Calculated properties

Compound & Symmetry & Functional & Zero-point renormalization of the band gap (r2SCAN phonons) [meV] & Zero-point plus thermal band-gap renormalisation at room temperature (r²SCAN phonons) [meV] & Temperature derivative of the energy gap at T ≈ 300 K, with r²SCAN phonons [meV/K] \\
\hline
ZnAlAsSe & R3m & r2SCAN's harmonic phonons, and in part a learned potential's expansion of a structure that it relaxed and DFT didn't & -100 & -207 & -0.528 \\